DFT results

Task: estimate the DFT-r2SCAN result for hexagonal GaN (P63mc) with Sc substituting for 6.25% of the Ga atoms (2.7×10²¹ cm⁻³) (non-SOC calculation, ordered array of neutral impurities, host at its undoped r2SCAN lattice constants) (remark: not checked against measurements).
Answer: Ω_cell × rms electron–dopant matrix element M_kk′ for k and k′ 0.61 Å⁻¹ apart at 1.21 eV from the band edge 11 eV Å³